DFT results

Q: What does DFT (r2SCAN) give for Be interstitial at the perfect 60° dislocation in Si (silicon) (Fd-3m) (Burgers vector 1/2⟨110⟩, line along ⟨110⟩, glide plane (111), core structure: glide set, with a 5/7 ring and its core atoms paired along the line, one defect per 15.4 Å of line)?
A: The d_NN(Be) at the dislocation core, q = 0 is 2.17 Å, the Löwdin charge on Be at the dislocation core in charge state 0 is 1.35 e, the distance of the lowest-energy site from the dislocation core centre, charge state 0 is 0.6 Å and the excess Voronoi volume of its most stable site in the clean dislocation core, for charge state 0 is 0.4 %.

Task: estimate the DFT (r2SCAN) result for Be replacing B at a full screw dislocation in BN (boron nitride) (F-43m) (Burgers vector 1/2⟨110⟩, line along ⟨110⟩, lowest-energy core found, one defect per 10.2 Å of dislocation line).
Answer: d_NN(Be) at the dislocation core, q = -1 1.63 Å, Löwdin charge on Be at the dislocation core in charge state -1 1.61 e, distance of the lowest-energy site from the dislocation core centre, charge state -1 2.7 Å and excess Voronoi volume of its most stable site in the clean dislocation core, for charge state -1 -1.1 %